Q: What does r2SCAN+rVV10 give for a shorted capacitor of wurtzite AlN (0001) between O-ended RuO2(100) electrodes (8 cation planes thick, rutile RuO2 strained to fit the film, single domain) (remark: not checked against measurements; an electrode reconstructed; an interface reacted)?
A: The out-of-plane electric field in the film (negative when opposite to the polarization) is -8.5 MV/cm.

Task: estimate the RPBE on r2SCAN+rVV10 geometries result for a shorted capacitor of polar (Pca21) HfO2 (001) between Ta(110) electrodes (8 cation planes thick, bcc Ta strained to fit the film, abrupt single-domain model, polarization counted from cubic fluorite) (remark: not checked against measurements).
Answer: out-of-plane electric field in the film (negative when opposite to the polarization) 2.7 MV/cm

Task: estimate the RPBE on r2SCAN+rVV10 geometries result for a shorted capacitor of polar (Pca21) Hf0.5Zr0.5O2 (111) between Ru(0001) electrodes (6 cation planes thick, ordered alloy, hcp Ru strained to fit the film, abrupt single-domain model, polarization counted from cubic fluorite, with 1/4 O removed for each outermost cation at its top interface, polarized away from the top interface) (remark: not checked against measurements).
Answer: out-of-plane electric field in the film (negative when opposite to the polarization) 2.3 MV/cm

Task: estimate the r2SCAN+rVV10 result for a zero-bias junction of FE HfO₂(001) (Pca2_1) with Ta-terminated TaN(111) on both sides (8 cation planes thick, rock-salt TaN strained to fit the film, abrupt single-domain model, polarization counted from cubic fluorite) (remark: not checked against measurements; an electrode reconstructed).
Answer: out-of-plane electric field in the film (negative when opposite to the polarization) 3.8 MV/cm

Q: What does r2SCAN+rVV10 give for a shorted capacitor of polar (Pca21) Hf0.5Zr0.5O2 (001) between W(110) electrodes (8 cation planes thick, ordered alloy, bcc W strained to fit the film, abrupt single-domain model, polarization counted from cubic fluorite, with Ti in place of all the outermost cations at its top interface, polarized toward the top interface) (remark: not checked against measurements)?
A: The out-of-plane electric field in the film (negative when opposite to the polarization) is 1.7 MV/cm.

Task: estimate the r2SCAN+rVV10 result for a shorted capacitor of tetragonal (P4mm) BaTiO3 (001) between RuO2-ended SrRuO3(001) electrodes (17 cation planes thick, ending in BaO, cubic perovskite SrRuO3 strained to fit the film, abrupt single-domain model, with Ca in place of all the outermost cations at its top interface, polarized toward the top interface) (remark: not checked against measurements; sensitive to spin).
Answer: out-of-plane electric field in the film (negative when opposite to the polarization) -2.3 MV/cm

Task: estimate the r2SCAN+rVV10 result for a wurtzite Al₀.₆₇Sc₀.₃₃N(0001) capacitor with short-circuited Al(111) electrodes (8 cation planes thick, ordered alloy with zigzag chains of the rarer cation, fcc Al strained to fit the film, abrupt single-domain model, with 1/3 F added for each outermost cation at its top interface, polarized away from the top interface) (remark: not checked against measurements; an electrode reconstructed).
Answer: out-of-plane electric field in the film (negative when opposite to the polarization) -4.0 MV/cm

Task: estimate the RPBE on r2SCAN+rVV10 geometries result for a shorted capacitor of polar (Pca21) HfO2 (111) between Pt(111) electrodes (6 cation planes thick, fcc Pt strained to fit the film, abrupt single-domain model, polarization counted from cubic fluorite) (remark: not checked against measurements; an electrode reconstructed).
Answer: out-of-plane electric field in the film (negative when opposite to the polarization) 0.7 MV/cm

Task: estimate the RPBE on r2SCAN+rVV10 geometries result for a shorted MFM stack of RuAl(110)/o-ZrO₂(001) (Pca21)/RuAl(110) (8 cation planes thick, CsCl-type RuAl strained to fit the film, abrupt single-domain model, polarization counted from cubic fluorite) (remark: not checked against measurements).
Answer: out-of-plane electric field in the film (negative when opposite to the polarization) 1.0 MV/cm

Task: estimate the PBEsol on r2SCAN+rVV10 geometries result for an MFM capacitor at V = 0 (film: Pca21 ZrO₂ (001), both electrodes: Ag (111)) (8 cation planes thick, fcc Ag strained to fit the film, abrupt single-domain model, polarization counted from cubic fluorite) (remark: not checked against measurements; the electrode is strained by up to 5.3%).
Answer: out-of-plane electric field in the film (negative when opposite to the polarization) -0.9 MV/cm

Task: estimate the RPBE on r2SCAN+rVV10 geometries result for a tetragonal PbTiO₃(001) thin film (space group P4mm) with platinum (001) top and bottom electrodes shorted together (17 cation planes thick, ending in PbO, fcc Pt strained to fit the film, abrupt single-domain model, with Sr in place of all the outermost cations at its top interface, polarized away from the top interface) (remark: not checked against measurements).
Answer: out-of-plane electric field in the film (negative when opposite to the polarization) -2.0 MV/cm

Task: estimate the PBEsol on r2SCAN+rVV10 geometries result for a P4mm BaTiO₃(001) ferroelectric capacitor with IrO₂-terminated SrIrO₃(001) top and bottom electrodes in short circuit (17 cation planes thick, ending in BaO, cubic perovskite SrIrO3 strained to fit the film, abrupt single-domain model) (remark: not checked against measurements; a band edge is near the Fermi level in r2SCAN+rVV10, so carriers may spill into the film).
Answer: out-of-plane electric field in the film (negative when opposite to the polarization) -2.2 MV/cm

Task: estimate the self-consistent HSE06 on r2SCAN+rVV10 geometries result for the short-circuited TiN(111)/wz-Al₀.₆₇Sc₀.₃₃N(0001)/TiN(111) heterostructure with each electrode terminated by its Ti plane (8 cation planes thick, ordered alloy with zigzag chains of the rarer cation, rock-salt TiN strained to fit the film, abrupt single-domain model) (remark: not checked against measurements; the electrode is strained by up to 5.6%; a hybrid is unreliable in the metal).
Answer: out-of-plane electric field in the film (negative when opposite to the polarization) 6.6 MV/cm

Q: What does PBEsol on r2SCAN+rVV10 geometries give for a short-circuited capacitor of tetragonal P4mm KNbO₃(001) with Ir-terminated IrAl(001) electrodes (17 cation planes thick, ending in KO, CsCl-type IrAl strained to fit the film, abrupt single-domain model) (remark: not checked against measurements; the electrode is strained by up to 6.1%; sensitive to the k-mesh; carriers spilled into the film in r2SCAN+rVV10, so barriers and fields reflect a pinned band edge, not the interface)?
A: The out-of-plane electric field in the film (negative when opposite to the polarization) is -2.2 MV/cm.

Q: What does RPBE on r2SCAN+rVV10 geometries give for an MFM capacitor at V = 0 (film: Pca21 Hf₀.₅Zr₀.₅O₂ (001), both electrodes: Mo (110)) (8 cation planes thick, ordered alloy, bcc Mo strained to fit the film, abrupt single-domain model, polarization counted from cubic fluorite, with Ti in place of all the outermost cations at its top interface, polarized away from the top interface) (remark: not checked against measurements)?
A: The out-of-plane electric field in the film (negative when opposite to the polarization) is 1.1 MV/cm.